* LiAgAl₂S₄ (I4̄): LDA (remark: doubtful: it includes the strain energy of another functional's geometry) enthalpy of formation -1.1 eV per atom
* TiCuAl4 (Cmmm): HSE enthalpy of formation 0.0 eV per atom
* HfZrMoAu (F-43m): PET-OMat-S (machine-learned potential) enthalpy of formation -0.3 eV per atom
* Ba₂MgB₂O₆ (C2/m): r2SCAN+D3(BJ)-ATM enthalpy of formation -3.1 eV per atom